Task: estimate the HSE06@PBE result for lead(II) zirconate [#99] (+1.5% biaxial strain in the (001) plane).
Answer: theoretical band gap 3.15 eV

Q: What does HSE06 give for a two-dimensional crystal of stannous selenide?
A: The theoretical band gap is 1.16 eV.